Al<sub>2</sub>Te<sub>3</sub> (P-3m1)
functional: r2SCAN+rVV10
ΔE<sub>f</sub>: -0.49 eV atom⁻¹
measured: Al2Te3 (phase not stated): formation enthalpy -78 kcal/mol, or -0.676 eV/atom (298 K, combustion microbomb calorimetry)

Nb<sub>4</sub>CsO<sub>10</sub> (Cm)
functional: r²SCAN
ΔE<sub>f</sub>: -2.79 eV atom⁻¹

V<sub>16</sub>PbAg<sub>8</sub>Ca<sub>3</sub>O<sub>48</sub> (P422)
functional: r2SCANh
ΔE<sub>f</sub>: -2.27 eV atom⁻¹

Rh<sub>3</sub>ScGe<sub>2</sub> (P6mm)
functional: r²SCAN
ΔE<sub>f</sub>: -0.71 eV atom⁻¹

Ca<sub>10</sub>As<sub>6</sub>O<sub>26</sub> (P1)
functional: r2SCAN+rVV10
ΔE<sub>f</sub>: -2.53 eV atom⁻¹

Ta8Pt2C7 (P4/mmm)
functional: r²SCAN
ΔE<sub>f</sub>: -0.61 eV atom⁻¹

Fe12CN2 (C2/c)
functional: r²SCAN
ΔE<sub>f</sub>: 0.03 eV atom⁻¹

AuGd<sub>15</sub>Ca<sub>8</sub>O<sub>32</sub> (C2/m)
functional: r²SCAN
ΔE<sub>f</sub>: -3.33 eV atom⁻¹

Hg<sub>2</sub>Ta<sub>3</sub>Ti<sub>4</sub>B<sub>12</sub> (R-3m)
functional: r²SCAN
ΔE<sub>f</sub>: -0.83 eV atom⁻¹

Cu2MgBeAl2Te4Se2 (P2)
functional: HSE
ΔE<sub>f</sub>: -0.68 eV atom⁻¹

GaNi<sub>2</sub>Pa (Fm-3m)
functional: r²SCAN
ΔE<sub>f</sub>: -0.36 eV atom⁻¹

Pt<sub>2</sub>PdCo<sub>3</sub> (P4/mmm)
functional: r²SCAN
ΔE<sub>f</sub>: -0.07 eV atom⁻¹

Hf<sub>4</sub>Ge<sub>5</sub>Se<sub>5</sub> (I4mm)
functional: r2SCAN+rVV10
ΔE<sub>f</sub>: -0.90 eV atom⁻¹

TcCd<sub>8</sub>Hg<sub>2</sub>MgS<sub>12</sub> (P1)
functional: HSEsol
ΔE<sub>f</sub>: -0.65 eV atom⁻¹

GdSc15O24 (R-3)
functional: r²SCAN
ΔE<sub>f</sub>: -3.84 eV atom⁻¹

MgCu<sub>2</sub>GeSe<sub>4</sub> (I-42m)
functional: r²SCAN
ΔE<sub>f</sub>: -0.58 eV atom⁻¹

luzonite-type In<sub>0.75</sub>Ga<sub>0.25</sub>As (P-43m)
functional: r2SCAN+rVV10
ΔE<sub>f</sub>: -0.36 eV atom⁻¹

SrCr3O4 (Pm-3n)
functional: r²SCAN
ΔE<sub>f</sub>: -2.19 eV atom⁻¹

Ti2WC3 (P63/mmc)
functional: r²SCAN
ΔE<sub>f</sub>: -0.74 eV atom⁻¹

RaGe<sub>2</sub>O<sub>5</sub> (Cmce)
functional: HSE
ΔE<sub>f</sub>: -2.03 eV atom⁻¹

Y5Hf3N8 (R-3m)
functional: r2SCAN+rVV10
ΔE<sub>f</sub>: -2.06 eV atom⁻¹

BaMgCdTe3 (Cmcm)
functional: r²SCAN
ΔE<sub>f</sub>: -1.17 eV atom⁻¹

TcMo<sub>2</sub>In<sub>17</sub>SbO<sub>36</sub> (P1)
functional: r²SCAN
ΔE<sub>f</sub>: -1.83 eV atom⁻¹

Co<sub>2</sub>Ni<sub>6</sub>O<sub>9</sub> (P-31m)
functional: HSE
ΔE<sub>f</sub>: -1.35 eV atom⁻¹